With LAK, we obtain for Vac_{Se}[0] in monoclinic ZrNbSe2Te2 (space group P2/m) (24-atom supercell, referenced to the pure elements) (remark: doubtful: it includes the strain energy of another functional's geometry) an E_f of 1.75 eV.

Calculations on a freestanding sheet of monoclinic ordered MoS0.6Se1.4 (space group Cm) (1-layer slab) with HSE06+D3(BJ) yield a theoretical bandgap of 1.98 eV.

Calculations on the (100) surface plane of tetragonal LaRhPtAl2 (space group P4/nmm) (8.7 Å thick film) with DFT-PBEsol yield a D(E) averaged from about 0.2 eV below to about 0.2 eV above EF of 0.733 states/eV per atom.

Calculations on trigonal RbMgCrBr6 (space group P312) with PET-OMat-S (machine-learned potential) yield an incompressibility of 14 GPa.

With DFT-PBEsol, we obtain for the (11-20) surface plane of trigonal SrVZnF6 (space group P312) (8.1 Å thick film) an ionisation energy of 3.41 eV.

Calculations on Se_{O} (site 1 of 3) in monoclinic BiBO3 (space group P21/c) (1/24 substitution) with HSE12s yield a theoretical largest energy gap near the Fermi level of 4.281 eV and a theoretical E_LUMO − E_HOMO of 4.281 eV.

With Stillinger-Weber (force field), we obtain for orthorhombic ordered Cd0.25Hg0.75Se0.5S0.5 (space group Cmm2) a vt (polycrystal) of 1.830 km s⁻¹ and a Debye temperature from elastic wave velocities of 204.6 K.

Calculations on Sn_{Li} in trigonal LiNbO3 (1/8 substitution) with hybrid DFT (HSE06) (remark: doubtful: it includes the strain energy of another functional's geometry) yield a substitution energy E_sub of 5.44 eV.

Calculations on the (100) surface plane of tetragonal Ca4PbTe5 (space group I4/mmm) (9.0 Å thick film) with DFT (r2SCAN) yield a theoretical bandgap of 1.57 eV.

Calculations on the (001) surface of BiMnO3 (space group Pnma) (8.1 Å film) with hybrid DFT (HSE06) (remark: doubtful: it includes the strain energy of another functional's geometry) yield a surface energy σ of 0.30 J/m².

Calculations on Cu_{Mo} in rhombohedral MoAl5 (space group R-3c) (1/8 substitution) with optB88-vdW yield a D(E) averaged from about 0.4 eV below to about 0.4 eV above EF of 0.307 states/eV per atom.

With DFT (LDA), we obtain for Sb_{Te} (next to 3 Pb and 3 Sn) in rhombohedral Pb3SnTe4 (space group R-3m) (1/16 substitution) (remark: doubtful: it includes the strain energy of another functional's geometry) a substitution energy E_sub of 0.99 eV.